{"compound": "Ce4 Cl3 N1 S3", "space_group": "No. 36", "system": "(100) face, terminated by Cl (out of CeSCl), with CeS (out of CeSCl) and Ce₂NSCl beneath", "method": "r²SCAN", "calculated band gap at the surface [eV]": 0.60}
{"compound": "bixbyite In₂O₃", "space_group": "No. 206", "system": "W-C pair (WIn–CO)", "method": "r²SCAN", "remark": "C_O–W_In(+7) has rearranged away from the named sites; the host may rearrange around C_O–W_In(+7); C_O–W_In(+7) may not be converged; the host may rearrange around C_O(+4); a level of C_O–W_In may be missing", "association energy for C(O)⁴⁺ + W(In)³⁺ -> (C(O)-W(In))⁷⁺ (positive = bound) [eV]": -3.91}
{"compound": "Cu1 Ga3 La1", "space_group": "No. 107", "system": "(112) face, Cu-terminated, with LaGa₂ beneath", "method": "r²SCAN", "WF [eV]": 3.7}
{"compound": "YFe", "space_group": "R-3m", "method": "r2SCAN+rVV10", "geometric thickness of one layer (without vdW radii) [angstrom]": 3.69, "relaxation strain of the exfoliated layer [%]": -2.6, "bulk interlayer spacing [angstrom]": 6.64, "shortest interlayer contact [angstrom]": 3.79}
{"compound": "Ba3 O2 S1", "space_group": "No. 164", "system": "(101̄1) face, terminated by a half-occupied layer of Ba, with O, Ba and S beneath", "method": "r²SCAN", "surface energy σ [J m-2]": 0.4}
{"compound": "orthorhombic ZnGeN₂", "system": "C-on-N substitution (CN), Wyckoff position 4a at (0.1, 0.14, 0.39), chemical potentials set by the host's decomposition phases", "method": "r2SCAN with HSE06 band edges", "energy of formation for net charge +3 with the electron chemical potential at the VBM [eV]": 2.31, "energy of formation for net charge +2 with the electron chemical potential at the VBM [eV]": 2.83, "energy of formation for net charge 0 with the electron chemical potential at the VBM [eV]": 2.63, "energy of formation for net charge -1 with the electron chemical potential at the VBM [eV]": 4.05}
{"compound": "3C-GaP", "system": "S-Cd pair (SP–CdGa)", "method": "HSE06", "association energy for p-type limit, EF = Ev (positive = bound) [eV]": 0.72, "association energy for EF = Ev + Eg/2 (positive = bound) [eV]": 0.72, "association energy for n-type limit, EF = Ec (positive = bound) [eV]": 0.72, "association energy for neutral defects (positive = bound) [eV]": 2.96}
{"compound": "4H-SiC", "space_group": "P63mc", "system": "Cr on Si's site, site 2b at 1/3 2/3 0.25", "method": "r2SCAN with HSE06 band edges", "unpaired-electron count n_unp at a net charge of +2": 0.00, "unpaired-electron count n_unp at a net charge of +1": 1, "unpaired-electron count n_unp at a net charge of 0": 2, "unpaired-electron count n_unp at a net charge of -1": 3}
{"compound": "Sb2 Te3", "space_group": "No. 164", "system": "(0001) face, Te-terminated, with Sb beneath, from the bulk band edges", "method": "r2SCAN+rVV10", "EA [eV]": 4.3}
{"compound": "orthorhombic Ag₂SO₄", "system": "(010) face, terminated by 2 O, with Ag beneath", "method": "r²SCAN", "surface energy σ [J m-2]": 0.4}
{"compound": "Al1 Cu1 O6 Te1", "space_group": "No. 102", "system": "(100) face, terminated by 3 O, with CuAlTe, pattern: 1 of 2 that end so beneath", "method": "r²SCAN", "sphere-integrated magnetic moment of the topmost copper atoms [μB]": 0.21}
{"compound": "double perovskite Sr₂MgWO₆", "space_group": "No. 87", "system": "N-on-O substitution (NO), Wyckoff position 4e at (0, 0, 0.26)", "method": "DD-RSH-CAM", "remark": "further charges may be stable", "(3+/2+) thermodynamic transition level above the valence band edge [eV]": 1.44, "(3+/2+) thermodynamic transition level below the conduction band edge [eV]": 4.32, "(2+/−) thermodynamic transition level above the valence band edge [eV]": 2.54, "(2+/−) thermodynamic transition level below the conduction band edge [eV]": 3.21}
{"compound": "As1 B1 Ba1 S4", "space_group": "No. 62", "system": "(101) face, S-terminated, with 2 S beneath", "method": "r2SCAN+rVV10", "calculated band gap at the surface [eV]": 2.66}
{"compound": "wurtzite GaN", "system": "Cd-on-Ga substitution (CdGa)", "method": "r²SCAN", "acceptor ionization energy (0/−) [eV]": 0.24, "observed": "GaN (wurtzite, P63mc): defect level above the valence band = 0.56 eV (for Cd, acceptor, Ga site)"}
{"compound": "Be2 S1 Se1", "space_group": "No. 122", "system": "(110) face, Be2 S1 Se1-terminated, with Be2 S1 Se1 beneath, from the bulk band edges", "method": "r²SCAN", "E_vac − E_VBM [eV]": 6.4}
{"compound": "Ba2IrPtZn6", "space_group": "Fm-3m", "system": "(110) surface, ending in half a plane of Zn over Ba2IrPtZn2", "method": "r²SCAN", "outward displacement of the outermost Zn atoms relative to the slab centre [angstrom]": -0.39}
{"compound": "Fe2(SeO3)3", "space_group": "P63/m", "system": "(10-11) surface, ending in O over Se", "method": "r2SCAN+U", "height of occupied surface states above the valence-band maximum (VBM) [eV]": 0.10, "mean of the two principal surface stresses (tension positive) [N/m]": 0.5}
{"compound": "Ba2La2Se5", "space_group": "Cmce", "system": "(100) surface, ending in Ba over 2 Se, from the bulk band edges", "method": "r2SCAN+rVV10", "EA [eV]": 1.2}
{"compound": "Hg1 Rb1 Sb1 Se3", "space_group": "No. 14", "system": "(010) face, terminated by a half-occupied layer of Sb, with 2 Se beneath, from the bulk band edges", "method": "HSE06", "EA [eV]": 4.1}
{"compound": "KAsF6", "space_group": "R-3", "system": "(14-50) surface, ending in F over F, F and KAs, from the bulk band edges", "method": "r²SCAN", "EA [eV]": 3.7}
{"compound": "Ca3 Hf1 N6 Zr2", "space_group": "No. 12", "system": "C-on-N substitution (CN), Wyckoff 4i, at 0.17 0 0.06 in direct coordinates", "method": "r2SCAN with HSE06 band edges", "remark": "further charges may be stable", "acceptor ionization energy (0/−) [eV]": 0.60, "(0/−) thermodynamic transition level below the conduction band edge [eV]": 0.81}
{"compound": "Ga2 Se2 Te1", "space_group": "No. 109", "system": "Se on the Ga site (SeGa)", "method": "r2SCAN+rVV10 with HSE06 band edges", "remark": "further charges may be stable", "acceptor ionization energy (0/−) [eV]": 0.95, "(0/−) thermodynamic transition level below the conduction band edge [eV]": 1.57, "(−/2−) thermodynamic transition level above the valence band edge [eV]": 1.68, "(−/2−) thermodynamic transition level below the conduction band edge [eV]": 0.84, "(2−/3−) thermodynamic transition level above the valence band edge [eV]": 1.82, "(2−/3−) thermodynamic transition level below the conduction band edge [eV]": 0.70}
{"compound": "fibrous red P", "space_group": "P-1", "system": "O on P's site, site 2i at 0.04 0.1 0.35", "method": "r2SCAN+rVV10 with HSE06 band edges", "zero-phonon line (ZPL) for hole capture at q = -1 [eV]": 1.50, "relaxation energy for hole capture in charge state -1 [eV]": 0.11, "avg. phonon energy (h⁺ capture at q = -1) [meV]": 32, "classical barrier for nonradiative hole capture in charge state -1 [eV]": 4.22, "luminescence peak if a centre of charge -1 captures a hole radiatively [eV]": 1.39, "PL band width W(300 K) for hole capture by the -1 state [eV]": 0.19}
{"compound": "B1 Pt1", "space_group": "No. 164", "system": "(011̄1) face, B-terminated, with Pt beneath", "method": "r²SCAN", "outward displacement of the outermost B atoms relative to the slab centre [angstrom]": -0.23}